Computed values

monoclinic Cs5Pr3Te7 in P2/m, #10 by DFT (PBE) → formation energy -1.21 eV atom⁻¹
cubic K3O4V in P213, #198 by r2SCAN meta-GGA → formation energy -2.35 eV atom⁻¹